Crystal; Space group; System; Functional; Remark; Result
Sn3Pb5; P-43m, No. 215; -; HSE06; -; lowest optical phonon at the zone centre (negative if imaginary) 14.43 cm⁻¹
ZnHg2Te3; I-4m2; -; SOGGA; without LO-TO splitting; highest zone-center phonon frequency 174 cm-1
Al6Si5; R-3c, No. 167; (0001) biaxial strain, ε = -0.8%; HSE06; -; volume 18.9 Å³/atom
YScAl2N4; C2/m; +3% biaxial strain in the (001) plane; r²SCAN; doubtful: two programs disagree under PBEsol; longest distance from Al to its first shell of neighbours 2.244 Å
MgZrCuAg; F-43m, No. 216; constrained to the MgZrAuAg lattice; TPSS; -; "density of states within about 0.2 eV of the Fermi level 0.529 states/eV per atom; mean Fermi velocity 4.388 10⁵ m/s"
MgTiCuZn; F-43m, No. 216; -; WC; -; formation energy -0.12 eV/atom
AgH4MoNS4; I-4, No. 82; -; vdW-DF-C09; -; formation energy -0.53 eV/atom
Pb2SnS2Te; P-3m1, No. 164; +2.4% uniaxial strain parallel to [0001]; WC; -; "energy relative to the unstrained cell 2.273 meV/atom; uniaxial stress, positive in tension 1.158 GPa"